Crystal; System; Theory; Remark; Equilibrium length of the newly formed Si-Cl bond in the optimized product structure [angstrom]
amorphous SiO2 with an OH coverage of 4.1 nm⁻²; etch step (*O)2SiF(OH) + HCl(g) → (*O)2SiClF + H2O(g) (HCl replacing OH), site with one Si atom initially bonded to one F (1.59 Å) and three O (1.59, 1.61, 1.63 Å), 1.45 nm² surface cell; r²SCAN+rVV10; "one patch of a glass that a learned potential made; one site of one small amorphous model; the reference surface relaxed to a lower form; the surface is metastable, as it has a lower form"; 2.02